{"formula": "TaRuNiAl", "sg": "P4mm", "xc": "SevenNet-0 (machine-learned potential)", "remark": "doubtful: it relaxed to a cell whose proportions differ from the given one's by over 8%", "formation energy [eV per atom]": -0.57}